{"formula": "InAlN2", "sg": "Pna2_1, orthorhombic", "case": "(100) slab, 14.4 Å film", "xc": "PBE+D3(BJ)", "electron affinity [eV]": 4.31}
{"formula": "Hg2SeTe", "sg": "Pmc2_1, orthorhombic", "case": "(110) slab, 3.9 Å film", "xc": "HSEsol", "electron affinity [eV]": 4.08}
{"formula": "scheelite-type yttrium orthoarsenate", "case": "(001) slab, 8.4 Å film", "xc": "r2SCAN", "electron affinity [eV]": 3.16}
{"formula": "InGaSeTe", "sg": "R3m", "case": "sheet, 3 layers", "xc": "PBEsol+D3(BJ)", "remark": "doubtful", "electron affinity [eV]": 4.67}